Simulation summary

| Crystal | Space group | Method | Calculated minimum direct band gap [eV] |
|---|---|---|---|
| Mg4Zn4S7Se | P3m1 | MN15 | 4.539 |